Calculated properties

HSE06 predicts that CoLaBa2O6 in Fm-3m, no. 225 (+2% isotropic strain within the (001) plane) has a maximum local spin moment of 2.012 Bohr magnetons.
LDA predicts that SnMnNa2Te4 in P-4, no. 81 has a maximum local spin moment of 3.753 Bohr magnetons.
PBEsol predicts that ErRbS2 in P63/mmc, no. 194 has a maximum local spin moment of 2.784 Bohr magnetons.
SCAN+rVV10 gives oxygen in R-3m, no. 166 (under 1.5 GPa pressure) a maximum local spin moment of 0.833 Bohr magnetons and an optical transition energy (median) of 15.02 eV.
TPSS predicts that RuRb4O4 in C2/m, no. 12 has a maximum local spin moment of 1.257 Bohr magnetons.
TM gives EuS2 in P21/c, no. 14 a maximum local spin moment of 6.166 Bohr magnetons.
HSE06 gives TiMoZrHfO8 in P222, no. 16 (under uniaxial strain of +1.6% in the [010] direction) a maximum local spin moment of 1.225 Bohr magnetons, an energy relative to the unstrained structure of 2.416 meV per atom and an applied uniaxial stress (σ > 0 for tension) of 4.522 GPa.
optB88-vdW predicts that MnMg5S6 in C2/m, no. 12 has a maximum local spin moment of 4.284 Bohr magnetons.
mTASK gives C12H10CuN12 in P-1 a maximum local spin moment of 0.667 Bohr magnetons.
HSE06 predicts that YTiTa2O8 in P2 has a maximum local spin moment of 0.880 Bohr magnetons.
r2SCAN gives GdHO2 in P21/m, no. 11 a maximum local spin moment of 6.753 Bohr magnetons.
LDA predicts that MnCdSe2 in Cm, no. 8 (+1.6% isotropic strain within the (001) plane) has a maximum local spin moment of 4.075 Bohr magnetons.